Computed values

1. Y2Sc2AlN5 [C2/m]: r2SCAN-L calculated minimum vertical band gap 1.360 eV
2. (100) niobium oxide arsenate surface [P4/n], 6.6 Å slab: hybrid DFT (HSE06) calculated minimum vertical band gap 4.599 eV
3. (11-20) CdAl4As4Se surface [R3m], 6.1 Å slab: DFT (LDA) calculated minimum vertical band gap 0.539 eV
4. (110) Y8C4Bi surface [C2/m], 6.9 Å slab: hybrid DFT (HSE06) (remark: doubtful: the gap is so narrow that the bands may be crossed or inverted) calculated minimum vertical band gap 0.145 eV
5. (100) MgNiO3 surface [Pnma], 7.7 Å slab: DFT (r2SCAN) (remark: doubtful: the gap is so narrow that the bands may be crossed or inverted) calculated minimum vertical band gap 0.134 eV
6. Li2PdBr6 [P-31m], sheet, 4-layer-thick film: HSE06+D3 calculated minimum vertical band gap 2.246 eV
7. SbS2 [C2/m]: DFT (LDA) calculated minimum vertical band gap 1.419 eV
8. Ta3TeI7 [P63mc]: r2SCAN+D3(BJ) calculated minimum vertical band gap 0.725 eV
9. (010) MgCdZnTe3 surface [Cm], 4.5 Å slab: hybrid DFT (HSE06) calculated minimum vertical band gap 3.190 eV
10. (101) Sr2Sb2Te surface [I4/mmm], 8.3 Å slab: HISS calculated minimum vertical band gap 0.749 eV
11. (010) Cd2ZnWO6 surface [P21/c], 11.0 Å slab: DFT (r2SCAN) calculated minimum vertical band gap 2.745 eV
12. ZrSSe [P2/m], sheet, 3-layer-thick film: HISS calculated minimum vertical band gap 1.687 eV, harmonic mean of the directional hole effective masses 0.227 m_0
13. (100) Cs2PdHgCl6 surface [I4/mmm], 7.4 Å slab: DFT (r2SCAN) calculated minimum vertical band gap 1.907 eV
14. Rh2O3(II)-type indium oxide: DFT-PBEsol calculated minimum vertical band gap 0.892 eV; vs lab value: In2O3 (Ia-3): optical gap 3.75 eV (direct, undoped)
15. ordered MoS0.5Te1.5 [Pmn21], sheet, 1 ML: evGW0@r2SCAN calculated minimum vertical band gap 1.953 eV
16. AgBS2 [C2/c]: hybrid DFT (HSE06) (remark: doubtful: it relaxed to a cell whose proportions differ from the given one's by over 8%) calculated minimum vertical band gap 3.323 eV